Calculated properties

At the rev-vdW-DF2 level, Ge_S in free-standing monolayer 2H-WS2 (remark: such values missed their lab check) shows an E(0/+) - E_VBM of -0.05 eV, an E_CBM - E(0/+) of 1.91 eV, a position of the +1/0 defect transition level relative to E_vac of -5.97 eV, an E(-/0) - E_VBM of 1.18 eV, an E_CBM - E(-/0) of 0.68 eV and a position of the 0/-1 defect transition level relative to E_vac of -4.75 eV.

According to r2SCAN on r2SCAN+rVV10 geometries, an F atom (in F3Si; bonded to Si, and to Zr of the surface) of reacted SiF4 (split into F3Si (on O and Zr) and F (on Zr)) on bare monoclinic ZrO2(-111) (coverage 0.75 per nm²) (remark: other products may be lower) has a ground-state q_Bader(F) of -0.84 e, a net Bader charge of the core-ionized fluorine atom, core-hole charge included of -0.04 e and an increase in the adsorbate's Bader electron population with the core hole (an overestimate of the charge transfer) of 0.17.

According to r2SCAN+rVV10, Mo/1T-TiS2 monolayer with one upper-face S monovacancy (one Mo atom, no substrate) (where it lands from above, in a periodic sheet of 47 atoms) has an adatom-side work function of 5.40 eV.

At the PBE0-D3(BJ) level, the gas-phase reaction Sc(acac)3 → Sc(acac)2 + acac (acac: acetylacetonato) (remark: not checked against measurements; the functionals disagree widely) shows a bond dissociation enthalpy at 298 K of 434.7 kJ/mol and an entropy change of the reaction at 298 K and 1 bar of 199 J/(mol K).

According to PBE0-D3(BJ)/SMD//B3LYP-D4 with no outer waters, the aqueous half-reaction [MnO4]⁻ + H⁺ + e⁻ ⇌ [MnO3(OH)]⁻ (remark: the same calculation in ωB97M-V/SMD missed its lab check; the method's mean absolute error on like measurements is 0.38 V) has a standard electrode potential relative to the standard hydrogen electrode (SHE) of 1.46 V.

According to HSE06, H_i in a-In-Ga-O (In:Ga = 2:1) (mean over sites) (remark: a learned potential made the glass; not checked against measurements; in r2SCAN it would probably ionise first at some sites) has a lowest Em for one H jump from metal to metal, charge -1 of 0.80 eV.

According to r2SCAN-D4//PBE0-D3(BJ), gaseous MoOCl4 (10 Pa in 100 Pa of N2) (remark: not checked against measurements) has a log10 of the monomeric fraction of all formula units in equilibrium at 100 °C of 0.0, a log10 of the monomeric fraction of all formula units in equilibrium at 200 °C of 0.0, a log10 of the monomeric fraction of all formula units in equilibrium at 300 °C of 0.0 and a log10 of the monomeric fraction of all formula units in equilibrium at 400 °C of 0.0.

According to RPBE on rescaled rev-vdW-DF2 geometries, subsurface interstitial N under the Si-terminated C54-TiSi2(111) surface (axes a < b < c, 1.5 N atoms/nm², most stable site up to 2.15 Å deep) (remark: the same calculation in rev-vdW-DF2 missed its lab check on pure metals; the clean surface is partly reconstructed) has an incorporation energy of N with μ_N = E(NH3) − 3/2 E(H2) (gas-phase molecules, negative when exothermic) of 0.79 eV and an E − E(N on surface) of 0.76 eV.

According to detailed balance with unit sticking on rev-vdW-DF2, AlI3 on Al/Rh-terminated RhAl(110) (remark: this method missed its lab check on binding energies; some starts fell apart, so it may be short-lived) has a log10 of the desorption rate constant in s⁻¹ at 200 °C of -14.8, a log10 of the desorption rate constant in s⁻¹ at 300 °C of -9.3 and a log10 of the desorption rate constant in s⁻¹ at 400 °C of -5.5.

According to ωB97M-V//ωB97X-D3(BJ), the silyl-transfer reaction MoOCl3 + SiHCl3 → MoO(SiCl3)Cl2 + HCl in the gas phase has a κ_Eck at 100 °C for the highest-lying TS of 1.4, a κ_Eck at 200 °C for the highest-lying TS of 1.2, a κ_Eck at 300 °C for the highest-lying TS of 1.2 and a κ_Eck at 400 °C for the highest-lying TS of 1.1.

At the PBE0-D3(BJ)/SMD//B3LYP-D4 level, the aqueous GeH(GeH3)F-H + HF2⁻ reaction (Ge–H scission in a cluster model of Ge) (3 further explicit waters, etchant at 1 mol/L, direct path with no adduct) (remark: this method missed its lab check) shows a free energy of the pre-reaction complex with respect to the isolated reactants at 25 °C of 23.5 kJ/mol, a Gibbs energy of the transition state relative to the separated reactants (Ge-F forms, Ge-O forms, Ge-H breaks and 2 H transfers, 25 °C) of 124.4 kJ/mol and a ΔG of the product complex vs. separated reactants (25 °C) of 9.5 kJ/mol.

At the PBEsol level, Sc3Rh5B2 (P4/mbm) (r2SCAN structure) shows a resistivity–mean free path product for transport along a, constant-λ approximation of 26.2 ×10⁻¹⁶ Ω m², a ρλ along the c axis at constant λ of 9.99 ×10⁻¹⁶ Ω m² and a resistivity-mean free path product ρλ in the constant-λ approximation (from the orientationally averaged conductivity) of 17.0 ×10⁻¹⁶ Ω m².